Calculated properties

| Compound | System | Theory | Remark | Initial-state zinc 1s core-electron binding energy minus its mean value in the film without defects [eV] | Initial-state ΔBE(Zn 1s) vs. the same atom without the defect [eV] |
|---|---|---|---|---|---|
| amorphous Ga-Zn-O with Ga:Zn = 2:1 | Zn atom (bonded to 5 O; to 4 O without the defect; 2.46 Å from the defect) at an O vacancy (charge +2; the missing O was bonded to 2 Ga and 1 Zn; nearest metals Ga at 2.0 Å, Ga at 2.3 Å, Zn at 2.5 Å, Ga at 3.1 Å and Ga at 3.4 Å) | r2SCAN | not checked against measurements; a learned potential made the glass; includes a lasting rearrangement of the glass; without the cell's charged background, about 0.2 eV higher per unit of positive charge; with the core hole its sign may differ | 0.53 | 0.23 |